Simulation summary

r2SCAN predicts that tetragonal TmCaBC2 in I4mm has a calculated density of 5.61 g cm⁻³ and an energy relative to the most stable decomposition products of 52 meV/atom.